- Mg3CdTe4 (P-43m), Au on Mg's site, an ordered alloy: HSE06 zero phonon line (electron capture at charge 0) 1.93 eV, relaxation energy (electron capture at charge 0) 0.24 eV, mean phonon energy (electron capture at charge 0) 20 meV, lower bound on the Huang Rhys factor (electron capture at charge 0) 12.2, classical barrier to nonradiative capture (electron capture at charge 0) 2.93 eV, emission peak if radiative (electron capture at charge 0) 1.69 eV